Computed values

Q: What does rigid-ion Morse (force field) give for Cu2FeAlO4 (P-3m1)?
A: The volume per atom is 10.4 Å³ per atom.